Calculated properties

Crystal	Symmetry	Case	Functional	Remark	Result
BaMnFeAs$_2$	I$\bar{4}$m2	-	r2SCAN+rVV10	doubtful: the run may have ended in a false, metastable or unconverged electronic or spin state	density of states within about 0.4 eV of the Fermi level 0.657 states/eV per atom; spin polarisation near the Fermi level -27.04 %
V2WMoS8	P-6m2	-	rVV10	-	density of states within about 0.4 eV of the Fermi level 0.259 states/eV per atom; spin polarisation near the Fermi level -37.24 %; largest spin moment on one atom 0.764 μB
ZrP	R3m	S substituting for P (site 2 of 2), 1 in 14	AM05	-	density of states within about 0.4 eV of the Fermi level 0.332 states/eV per atom
Ba5Sr4Ca4	P-1	Mg substituting for Sr, 1 in 8	vdW-DF2	-	density of states within about 0.4 eV of the Fermi level 1.243 states/eV per atom
Nb$_6$Mo$_5$Ge	C2/m	neutral Nb monovacancy (V$_{\mathrm{Nb}}$) (next to 1 Ge, 7 Mo and 6 Nb), 24-atom supercell	HSE06	-	density of states within about 0.4 eV of the Fermi level 0.597 states/eV per atom
Mn$_2$FeGa	P4/mmm	-	r2SCAN	doubtful: it relaxed to a cell whose proportions differ from the given one's by over 8%	density of states within about 0.4 eV of the Fermi level 0.602 states/eV per atom; spin polarisation near the Fermi level -55.86 %; largest spin moment on one atom 3.473 μB
Y$_3$TaPt$_{12}$	P4/mmm	neutral Y monovacancy (V$_{\mathrm{Y}}$) (site 2 of 2), 32-atom supercell	r2SCAN	-	density of states within about 0.4 eV of the Fermi level 0.593 states/eV per atom
Ag$_2$CuAl$_4$	R3m	Sn substituting for Al (Sn$_{\mathrm{Al}}$) (next to 3 Ag, 6 Al and 3 Cu), site fraction 1/16	r2SCAN	-	density of states within about 0.4 eV of the Fermi level 0.315 states/eV per atom
Cu$_3$SbSe$_4$	I$\bar{4}$2m	Na substituting for Sb (Na$_{\mathrm{Sb}}$), site fraction 1/4	LDA	-	density of states within about 0.4 eV of the Fermi level 0.529 states/eV per atom
Y2CoNi3As4	C222	-	r2SCAN+rVV10	-	density of states within about 0.4 eV of the Fermi level 0.330 states/eV per atom; spin polarisation near the Fermi level 4.94 %; largest spin moment on one atom 1.395 μB
Nb$_9$Mo$_7$	Pm$\bar{3}$m	Sn substituting for Nb (Sn$_{\mathrm{Nb}}$) (next to 7 Mo and 1 Nb), site fraction 1/18	PBEsol	-	density of states within about 0.4 eV of the Fermi level 0.761 states/eV per atom
ZrAuGa$_2$	P4/mmm	neutral Ga monovacancy (V$_{\mathrm{Ga}}$), 32-atom supercell	MS0	-	density of states within about 0.4 eV of the Fermi level 0.424 states/eV per atom